DFT results

According to r²SCAN+rVV10, the (111) surface of ZnMn2Te4 (Fd-3m) (ending in Mn over Zn and, on the other side, ending in Zn over 3 Te) has a mean E_surf of 0.59 J/m² and a mean direction-averaged surface stress (tensile positive) of -0.3 N/m. According to DFT-r2SCAN, the ZnRu3Mn3P4 (10-10) surface (P-6m2) (Zn termination above 2 Ru and, on the other side, Mn termination above 2 P) has a mean E_surf of 1.53 J/m² and a mean direction-averaged surface stress (tensile positive) of 2.3 N/m. At the DFT-r2SCAN level, the CaCu5-type Co5La (0001) surface (P6/mmm) (LaCo2 termination above 3 Co and, on the other side, 3 Co termination above LaCo2) shows a mean E_surf of 1.87 J/m² and a mean direction-averaged surface stress (tensile positive) of 1.1 N/m. According to r²SCAN+rVV10, the (001) surface of Mg2SnSiAs4 (I-4) (ending in half a plane of As over MgSi and, on the other side, ending in half a plane of As over MgSn) has a mean E_surf of 1.00 J/m², an occupied surface-state level above the bulk VBM of 0.43 eV, an energy of the lowest unoccupied surface state below the CBM of 0.54 eV and a mean direction-averaged surface stress (tensile positive) of 1.1 N/m. According to r²SCAN+rVV10, the Hg2MgTe3 (33-1) surface (Cc) (Hg2MgTe3 termination above Hg2MgTe3) has a mean E_surf of 0.32 J/m² and a mean direction-averaged surface stress (tensile positive) of 0.3 N/m. At the DFT-r2SCAN level, the (001) surface of FeGaAl (Pmmm) (ending in Al over FeGa and, on the other side, ending in FeGa over Al) shows a mean E_surf of 1.52 J/m² and a mean direction-averaged surface stress (tensile positive) of 1.0 N/m. According to r²SCAN+rVV10, the Bi8Te3 (0001) surface (R-3m) (Te termination above Bi and, on the other side, Bi termination above Bi, Bi, Bi and Bi) has a mean E_surf of 0.23 J/m² and a mean direction-averaged surface stress (tensile positive) of 0.6 N/m. According to DFT-r2SCAN, the Al8Cr4Tb (101) surface (I4/mmm) (half a layer of Al termination above Al and Cr2Al2 and, on the other side, half a layer of Al termination above TbCr2Al2) has a mean E_surf of 1.63 J/m² and a mean direction-averaged surface stress (tensile positive) of 0.2 N/m. At the DFT-r2SCAN level, the Zn2CdO3 (33-1) surface (Cc) (O termination above CdZn2O) shows a mean E_surf of 1.05 J/m² and a mean direction-averaged surface stress (tensile positive) of -0.8 N/m. According to DFT-r2SCAN, the Rh2SmB2C (101) surface (I4/mmm) (Sm termination above Rh and, on the other side, Rh termination above B) has a mean E_surf of 2.24 J/m² and a mean direction-averaged surface stress (tensile positive) of 1.5 N/m. According to DFT-r2SCAN, the (210) surface of Ta3Ru5B2 (P4/mbm) (ending in 2 Ru (out of Ru2B2) over Ta and, on the other side, ending in 2 B (out of Ru2B2) over Ru) has a mean E_surf of 3.22 J/m² and a mean direction-averaged surface stress (tensile positive) of 1.4 N/m. At the DFT-r2SCAN level, the (10-10) surface of LaRh6Ge4 (P-6m2) (ending in half a plane of La over 2 Rh and, on the other side, ending in half a plane of La over Rh) shows a mean E_surf of 1.85 J/m² and a mean direction-averaged surface stress (tensile positive) of 2.0 N/m. According to DFT-r2SCAN, the (100) surface of Ba2Rh3IrGe4 (P-4m2) (ending in BaRhIrGe2 over BaRh2Ge2 and, on the other side, ending in BaRh2Ge2 over BaRhIrGe2) has a mean E_surf of 1.34 J/m² and a mean direction-averaged surface stress (tensile positive) of 0.6 N/m. According to DFT-r2SCAN, the Pd2Ca2Sb (001) surface (C2/c) (half a layer of Sb termination above Ca) has a mean E_surf of 0.98 J/m² and a mean direction-averaged surface stress (tensile positive) of 1.0 N/m. At the DFT-r2SCAN level, the InAuYb (0001) surface (P-62m) (Yb3Au termination above Au2In3 and, on the other side, Au2In3 termination above Yb3Au) shows a mean E_surf of 1.06 J/m² and a mean direction-averaged surface stress (tensile positive) of 0.7 N/m. At the DFT-r2SCAN level, the Zr3MgC2 (10-11) surface (P63/mmc) (Mg (out of MgZrC) termination above Zr, ZrC (out of MgZrC), Zr, C, MgC (out of MgZrC) and Zr and, on the other side, Zr (out of MgZrC) termination above C, Mg (out of MgZrC), Zr, Zr, ZrC (out of MgZrC) and C) shows a mean E_surf of 1.86 J/m² and a mean direction-averaged surface stress (tensile positive) of 1.5 N/m. At the r²SCAN+U level, the W3V5O20 (100) surface (P1) (half a layer of O termination above V2W2 and, on the other side, half a layer of O termination above V3W) shows a mean E_surf of 0.37 J/m² and a mean direction-averaged surface stress (tensile positive) of 2.3 N/m. According to DFT-r2SCAN, the Sn2Pt2Ba (001) surface (P21/m) (Ba termination above Sn and, on the other side, Pt termination above 2 Sn) has a mean E_surf of 1.01 J/m² and a mean direction-averaged surface stress (tensile positive) of -0.1 N/m. According to DFT-r2SCAN, the (111) surface of rock-salt YSe (Fm-3m) (ending in Y over Se and, on the other side, ending in Se over Y) has a mean E_surf of 1.03 J/m² and a mean direction-averaged surface stress (tensile positive) of 0.7 N/m. At the DFT-r2SCAN level, the ZrSc6Y (10-11) surface (P-6m2) (ScZr termination above YSc and, on the other side, 2 Sc termination above 2 Sc and YSc) shows a mean E_surf of 1.32 J/m² and a mean direction-averaged surface stress (tensile positive) of 0.8 N/m. According to DFT-r2SCAN, the zirconium monosulfide (103) surface (I41md) (Zr termination above ZrS and, on the other side, S termination above ZrS) has a mean E_surf of 1.62 J/m² and a mean direction-averaged surface stress (tensile positive) of 1.8 N/m. At the DFT-r2SCAN level, the (311) surface of YNi2 (Fd-3m) (ending in Ni over Y and, on the other side, ending in Y over 3 Ni) shows a mean E_surf of 1.65 J/m² and a mean direction-averaged surface stress (tensile positive) of 2.4 N/m. At the DFT-r2SCAN level, the HfBaSi3O9 (10-10) surface (P-6c2) (half a layer of O termination above O and Si and, on the other side, half a layer of O termination above Si) shows a mean E_surf of 1.70 J/m² and a mean direction-averaged surface stress (tensile positive) of 0.0 N/m. According to DFT-r2SCAN, the PtRh3Ge4 (10-1) surface (Pm) (Ge termination above Ge and 2 Rh and, on the other side, Ge termination above Ge and RhPt) has a mean E_surf of 1.59 J/m² and a mean direction-averaged surface stress (tensile positive) of 2.5 N/m. At the DFT-r2SCAN level, the AlIrTiMg (100) surface (F-43m) (half a layer of TiAl termination above MgIr) shows a mean E_surf of 1.93 J/m² and a mean direction-averaged surface stress (tensile positive) of 2.5 N/m. According to DFT-r2SCAN, the (101) surface of YPd2Si2 (I4/mmm) (ending in Y over Pd and, on the other side, ending in Pd over Si) has a mean E_surf of 1.66 J/m² and a mean direction-averaged surface stress (tensile positive) of 0.8 N/m. At the r²SCAN+rVV10 level, the C12H12CdI2N6 (001) surface (P-1) (I termination above Cd and, on the other side, H termination above CN) shows a mean E_surf of 0.25 J/m², an occupied surface-state level above the bulk VBM of 0.36 eV and a mean direction-averaged surface stress (tensile positive) of 0.1 N/m. At the DFT-r2SCAN level, the Al8Fe5 (211) surface (I-43m) (FeAl termination above 2 Al and, on the other side, Fe2Al2 termination above Al) shows a mean E_surf of 1.76 J/m² and a mean direction-averaged surface stress (tensile positive) of 1.9 N/m. At the DFT-r2SCAN level, the CuNi3 (0001) surface (R-3m) (Ni termination above Ni and Ni and, on the other side, Cu termination above Ni) shows a mean E_surf of 1.80 J/m² and a mean direction-averaged surface stress (tensile positive) of 1.9 N/m. At the DFT-r2SCAN level, the (0001) surface of Zr6CO (R32) (ending in half a plane of O over 3 Zr) shows a mean E_surf of 1.82 J/m² and a mean direction-averaged surface stress (tensile positive) of 0.7 N/m. According to DFT-r2SCAN, the (11-21) surface of MnFeSi (P-62m) (ending in 2 Si over 2 Mn and, on the other side, ending in Si over Fe) has a mean E_surf of 1.95 J/m² and a mean direction-averaged surface stress (tensile positive) of 1.0 N/m. According to r²SCAN+rVV10, the Bi8Se3 (01-12) surface (R-3m) (Bi termination above Bi and Se) has a mean E_surf of 0.56 J/m² and a mean direction-averaged surface stress (tensile positive) of 0.8 N/m.